Simulation summary

[ωB97M-V/SMD//B3LYP-D4] hydrolytic Si–N scission by liquid H2O in a Si(OH)₃-NH₂ cluster representing silicon nitride, neat H₂O, associative path, 2 added explicit H₂O (remark: this method missed its lab check): E_elec(RC) rel. to isolated reactants = -49.6 kJ mol⁻¹, ΔEel(separated reactants → TS1, Si–O formation + 2 H transfers) = 6.6 kJ mol⁻¹, ΔE_elec of the intermediate (adduct) vs. separated reactants = -78.8 kJ mol⁻¹, electronic energy of the silicon–nitrogen bond cleavage transition state (TS2) referenced to the infinitely separated reactants = -58.6 kJ mol⁻¹, Eel(product complex) − Eel(separated reactants) = -87.6 kJ mol⁻¹
[transition-state theory on CCSD(T)//PBE0-D3(BJ)] the gas-phase reaction GaMe2(OiPr) + H2O → GaMe2(OH) + iPrOH (remark: not checked against measurements; the saddle lies below the separated products; the reactants first form a complex; the barrier from the reactants' complex may be much higher): decadic logarithm of the rate per molecule (s⁻¹) at T = 200 °C with 100 Pa of the co-reactant = 5.5, decadic logarithm of the rate per molecule (s⁻¹) at T = 300 °C with 100 Pa of the co-reactant = 4.9, decadic logarithm of the rate per molecule (s⁻¹) at T = 400 °C with 100 Pa of the co-reactant = 4.4
[HSE06-D3(BJ)//r²SCAN+rVV10] amorphous AlOF, reaction Al(C2H5)* + F* + C2H6(g) → Al(C2H5)2* + HF(g) at a top Al atom (originally bonded to 4 F and 2 O), reconstructed surface, 1.39 nm² cell (remark: not checked against measurements; a state may be metastable; one site of one small amorphous model): ΔE_uptake of the ligand = 2.81 eV
[PBEsol] Ti-alloyed polar Pca2₁ Hf₀.₅Zr₀.₅O₂ with Ti on 6.25% of cation sites, (111) thin film, in-plane biaxial strain -2%, one Hf₁₅Zr₁₅Ti₂O₆₄ quasirandom supercell, homogeneous ferroelectric switching along the Pbcm path in which O²⁻ penetrates the cation planes (remark: not checked against measurements): ferroelectric switching barrier = 120.2 meV per formula unit, energy of the polarization-reversed state with respect to the starting state, for a fixed dopant arrangement = -2.2 meV per formula unit, half of the polarisation reversal 2P_s along the c-axis = 65.4 μC cm⁻²
[ωB97X-D3(BJ)] gas-phase protolysis Pt(MeCp)(CH3)3 + CH3CH(CH3)OH → Pt(CH3CH(CH3)O)(MeCp)(CH3)2 + CH4: entropy of the singlet transition state relative to the separated reactants at 298 K and 1 bar = -201.3 J/(mol K), ZPE(TS) − ΣZPE(isolated reactants) for the singlet path = -8.6 kJ mol⁻¹
[r²SCAN] InGaZnO₄ (space group R3m) with 6.25% W substitution on the In sublattice (7.7×10²⁰ cm⁻³), crystal with Ga and Zn in separate layers, periodic array of neutral dopants, at the undoped r2SCAN lattice, site symmetry 3m, no spin-orbit coupling (remark: not checked against measurements; dopant states pin the Fermi level, so the carrier count is an estimate): electron Fermi energy (EF − Ec) from the unperturbed host band structure at the same carrier concentration = 0.719 eV, rigid-band density of states at the Fermi level of the undoped host at the same electron concentration = 1e+21 per eV per cm³
[PBE0-D3(BJ)/SMD//B3LYP-D4 with no outer waters] aqueous conversion of [Co(C2H6O7P2)(H2O)4] (octahedral, quartet, ligand bound by 2 phosphoryl O, protonated at alcohol O and phosphoryl O ×2) to [Co(C2H6O7P2)(H2O)3] (octahedral, quartet, ligand bound by 1 alcohol OH and 2 phosphoryl O, protonated at coordinated alcohol O and phosphoryl O ×2), balanced by liquid water; ligand, in any protonation state: 1-hydroxyethane-1,1-diphosphonate (remark: not checked against measurements): standard ΔG at 25 °C = 3.8 kJ mol⁻¹
[r²SCAN+rVV10] polar orthorhombic (Pca21) Hf0.5Zr0.5O2 with Gd on 6.25% of the cation sites and compensating vacancies on 1.56% of the O sites, (001) film at +1% biaxial strain, one quasi-random Hf15Zr15Gd2O63 cell: cell volume per cation = 34.41 Å^3, avg. polar displacement of anions vs. ideal fluorite lattice sites = 0.265 Å, σ∥ (mean in-plane stress, tensile positive) = 4.2 GPa
[r²SCAN on HSE06 geometries] indium gallium zinc oxide InGaZnO₄ (P2/m), lithium–silicon defect pair (Li(Zn)–Si(Ga)), S = 1/2 center in charge state +1, symmetry close to C1, host with ordered rows of Ga and Zn: net unpaired spin on all gallium atoms combined = -0.02 electrons, net unpaired spin on all indium atoms combined = 0.00 electrons, net unpaired spin on all lithium atoms combined = -0.01 electrons, net unpaired spin on all oxygen atoms combined = 1.01 electrons, net unpaired spin on all silicon atoms combined = 0.00 electrons, net unpaired spin on all zinc atoms combined = 0.01 electrons
[r²SCAN] dangling bond on an N atom bonded to two Si and one Al, near Si₃N₄/polar-Al₀.₂₅Ga₀.₇₅N interfaces, 1.2 Å into the amorphous Si3N4 from interface 1, the metal face, (0001), of Al0.25Ga0.75N against Si3N4, total charge +1, reaction: N-H + H on an anion → bare N + H2 (remark: one path at one site in one model; an end point may not be fully relaxed; the end is hardly a minimum; more than one step, with one saddle converged; a lower spin state wasn't relaxed; no saddle lies above both ends; only H's modes are counted, with one too many at the saddle; not checked against measurements): zero-point energy of the transition state minus that of the reactant state, with hydrogen = -0.227 eV, zero-point energy of the transition state minus that of the reactant state, with deuterium = -0.160 eV, zero-point energy correction to the reverse barrier for hydrogen = -0.039 eV, change in reverse barrier height due to zero-point energy, D case = -0.027 eV, ΔZPE of reaction for H = -0.188 eV, reaction ZPE change, products minus reactants, with D = -0.133 eV
[DD-RSH-CAM] 2H-WS₂ (P6₃/mmc), iron dopant on a tungsten site (Fe(W)) (remark: a charge may not be stable; this method missed its lab check): minimum stable charge state = -4 e
[harmonic transition-state theory on RPBE//rev-vdW-DF2] elementary step SiH₃CH₂CHCH₂* → SiH₂CH₂CHCH₂* + H* on the Si-terminated (011) surface of IrSi (axes b < a < c) (remark: a pose with a barely broken bond is lower; it probably has a faster way to split): log10 of the rate constant of the forward reaction in s⁻¹ at 200 °C = 6.8, log10 of the rate constant of the forward reaction in s⁻¹ at 300 °C = 7.7, log10 of the rate constant of the forward reaction in s⁻¹ at 400 °C = 8.2
[r²SCAN] 3C-SiC, chromium dopant on a silicon site (Cr(Si)), charge state 0, 2 unpaired spins: Cr displacement from the ideal lattice site = 0.00 Å
[HSE06 on r²SCAN+rVV10 geometries] a free-standing (110) film of 6 cation layers cut from tetragonal (P42/nmc) HfO2, indexed on a 3.6 × 3.6 × 5.2 Å cell, with 1 × (O replaced by NH) on each face per 26 Å² cell (remark: not checked against measurements; the film left that phase as it relaxed, and what it became depends on the search; sensitive to the arrangement of H): vacuum-level difference ΔE_vac between the two sides (absolute value) = 0.00 eV
[RPBE//r²SCAN+rVV10] amorphous ZrF₄, reaction Zr* + 4 F* + Hacac(g) → Zr vacancy + ZrF3(acac)(g) + HF(g) at a top Zr atom (originally bonded to 6 F), A = 1.39 nm² per surface cell (remark: r2SCAN+rVV10 missed its lab check on which materials etch; one site of one small amorphous model): overall reaction energy per atom removed = 1.44 eV
[ωB97M-V/SMD//B3LYP-D4] third saddle point along the reaction coordinate for Ga–O cleavage by HF₂⁻ in water (Ga₂O₃ modeled as a Ga(OH)F(H₂O)-OGa(OH)₂(H₂O) cluster), 3 further explicit waters, etchant at 1 mol/L, a path on which the metal first binds the new group; at this point: Ga-O breaks: Wiberg index of the scissile Ga–O bond to the leaving group = 0.07, intrinsic atomic orbital (IAO) charge on the Ga center = 1.42 e, net atomic charge of the leaving O from IAO population analysis = -0.87 e
[PBEsol (partly with r²SCAN force constants) + T-matrix and Boltzmann transport] argutite (GeO₂), silicon dopant on a germanium site (Si(Ge)), isotropic average, with 1e20 neutral defects per cm³ (remark: the same calculation in r2SCAN missed its lab check): phonon thermal conductivity kph at 300 K for a Casimir length of 20 nm = 13.0 W/(m·K), phonon thermal conductivity kph at 300 K for a Casimir length of 100 nm = 23.0 W/(m·K), phonon thermal conductivity kph at 300 K for a Casimir length of 1000 nm = 34.5 W/(m·K)
[r²SCAN] regular Zn-O bond near the a-Al₂O₃/a-InGaZn₄O₇ interface, 0.2 Å into the amorphous Al2O3 from interface 1, total charge 0, reaction: among the atoms of Zn-O + HF, a step that breaks Zn-O, O-H, O-Al, Al-O, Al-O, Al-O, Al-O and F-H and forms Ga-O, O-Al, O-Al, O-Al, Al-O, Al-F, Al-O, Al-O, Al-O, Al-F, Al-O and O-H (remark: one path at one site in one model; an end point may not be fully relaxed; the products have a lower arrangement; not checked against measurements): ΔEFS vs. neutral site + HF(g) = -0.29 eV
[rev-vdW-DF2] SiH₂Cl adsorbed on the Si-precovered (2.6 nm⁻²), Ni/Si-terminated (111) surface of NiSi, lateral cell area: 1.16 nm² (remark: this method missed its lab check on clean surfaces): formation energy w.r.t. SiH₄(g) + HCl(g) + H₂(g) = -1.47 eV, coverage-induced change in adsorption energy from the clean surface (positive if weaker) = 0.30 eV
[optB88-vdW on rev-vdW-DF2 geometries] bare (0001)-oriented ruthenium surface, ordered monolayer of the thiol C11H25NS (R-SH → RS* + ½ H2, R = 11-aminoundecyl), 4.54 molecules/nm², 2 per cell (remark: not checked against measurements; noisy by about 0.05 eV): work function Φ of the uncoated substrate = 5.32 eV
[ωB97X-D3(BJ)] gaseous ZrCl(OH), name: chloro(hydroxo)zirconium (remark: a ground state's spin is unsure): Hirshfeld charge q(Zr) = 0.48 e, Hirshfeld charge q(Cl) = -0.28 e, hydroxo ligand Hirshfeld charge q(OH) = -0.21 e, Hirshfeld spin population on the Zr atom = 1.94, Hirshfeld spin population on the Cl atom = 0.04, Hirshfeld Nα − Nβ for the hydroxo ligand = 0.03
[r²SCAN+rVV10] HexSH adsorbed on bare TiN(100), intact molecule, surface coverage 0.86 nm^-2: net QTAIM charge of the adsorbate = -0.06 e, change in work function on adsorption (ΔΦ) = -0.54 eV
[LDA on r²SCAN+rVV10 geometries] Si dopant on the Hf site at the 180° (010) domain wall in orthorhombic Pca2_1 HfO₂, with the tetragonal pattern reversed and the polar layers in register, which is locally Pbca, at +1% biaxial strain across the polar axis, charge 0, defect at (0, 0, 0) of the non-polar parent's cell, one defect per 53 Å² of wall, wall moving with oxygen crossing the cation plane (remark: not checked against measurements): domain-wall motion barrier without the defect, for the same wall area = 0.855 eV
[r²SCAN+rVV10] Hf₀.₅Zr₀.₅O₂ in the polar orthorhombic Pca2_1 structure with Gd replacing 3.12% and Sc replacing 3.12% of the cations, charge-balanced by vacancies on 1.56% of the O sites, mechanically free, single SQS configuration Hf₁₅Zr₁₅GdScO₆₃, uniform polarization flip, spacer layers turn polar and polar layers turn into spacers: average relative displacement of anions and cations on polarization reversal = 0.531 Å, effective charge per anion over the polarization reversal path = -1.96 e